First-principles data

PBEsol gives AgGeP in R3m, rhombohedral an energy of formation of 0.20 eV/atom.
PET-OMat-S (machine-learned potential) predicts that ordered NaAuSe₁.₅S₀.₅ in Amm2, orthorhombic has a volume of 24.7 Å³/atom.
SCAN+rVV10 predicts that ZrWC in P-62m has an energy of formation of 0.09 eV/atom.
r2SCAN predicts that Ru₂CuAl in Pmmm, orthorhombic (on the lattice of Pt2CuAl) has a density of states within about 0.2 eV of the Fermi level of 1.387 states/eV per atom, a mean Fermi velocity of 3.045 10⁵ m/s, a Drude plasma energy (mean over directions) of 6.011 eV and a resistivity times mean free path, ρλ (mean over directions) of 5.504 10⁻¹⁶ Ω m².
r²SCAN+D3(BJ)-ATM predicts that CaZnVO₄ in Imma, orthorhombic has a volume of 12.0 Å³/atom.
PBEsol predicts that Pd₂CuZn₅ in I4/mmm, tetragonal (remark: without LO-TO splitting) has a top optical phonon of 232 cm-1.
vdW-DF2 gives MgLiVO4 in Cmcm (at 2.5 GPa) a lowest optical phonon at the zone centre (negative if imaginary) of 115.8 cm⁻¹.
HSE06 predicts that AgIn₂ in Fm-3m, cubic has a density of states within about 0.2 eV of the Fermi level of 0.312 states/eV per atom and a mean Fermi velocity of 14.95 10⁵ m/s.
r2SCAN gives CoZnSi in P2₁/m, monoclinic (on the lattice of CoAlSi) a lowest optical phonon at the zone centre (negative if imaginary) of 113.6 cm⁻¹.
PBEsol gives ordered In₀.₇₅Ga₀.₂₅P in Amm2, orthorhombic a volume of 24.0 Å³/atom.
PBEsol predicts that ordered LiSn₀.₅Ge₀.₅Se₀.₅S₁.₅ in Cm, monoclinic has an energy of formation of -0.77 eV/atom.
r2SCAN gives ScZn₂NiB in P4/mmm, tetragonal a density of states within about 0.2 eV of the Fermi level of 0.353 states/eV per atom.